Simulation summary

CH3CCHCCH3 adsorbed on Al-terminated Ni2Al3(10-11) was studied in r²SCAN+rVV10//rev-vdW-DF2 (remark: the same calculation in rev-vdW-DF2 missed its lab check), where its formation energy referenced to gas-phase CH4 and H2 equals 4.25 eV.